Compound  Space group  Theory  Remark  Magnetic moment per atom [Bohr magnetons per atom]
TiRh3Mn2Te3  Imm2, #44  r2SCAN+rVV10  -  1.00
ScLuAs2  R-3m, #166  DFT (r2SCAN)  -  0.00
Na2OsCl6  P21/c  DFT (r2SCAN)  -  0.00
Bi3Ba5  P63/mcm, #193  DFT (r2SCAN)  -  0.12
ordered CoTe0.75Se0.25  Pmm2, #25  r2SCAN+rVV10  -  0.00
TiH  Cccm  DFT (r2SCAN)  the magnetic order is undecided  0.07
AcSn2Br7  Cc  r2SCAN+rVV10  -  0.00
PbAg3Ca2  P-6m2, #187  DFT (r2SCAN)  -  0.00
TaTlO3  Pm-3m, #221  DFT (r2SCAN)  -  0.00
CrPSe2S  Fdd2, #43  DFT (PBE)  -  0.60
CuPS  C2/c  HSEsol  -  0.00
Cr4CoLiO8  F-43m, #216  r2SCAN+U  the magnetic order is undecided  0.14
ReW3C3  P63mc, #186  r2SCAN+rVV10  -  0.00
CuBaBS3  P21/c, #14  DFT (r2SCAN)  -  0.00
TaHfYO6  Pc, #7  DFT (r2SCAN)  -  0.00
ScZrIn2  P4/mmm  DFT (r2SCAN)  the magnetic order is undecided  0.14
SnAuLa  F-43m, #216  DFT (PBE)  -  0.00
SnTi2Mg  P42/mmc, #131  DFT (r2SCAN)  -  0.10
FeBaF4  Cmc21, #36  DFT (PBE)  -  0.00
CoCl2  R-3m  DFT (PBE)  -  0.00
GdOHS  P21/m, #11  r2SCAN+rVV10  -  0.00
Zn2MgP2  Ibca, #73  DFT (r2SCAN)  -  0.00
Mg2FeH6  Fm-3m  DFT (PBE)  -  0.00
Au4SeS  P-43m  r2SCAN+D4  -  0.00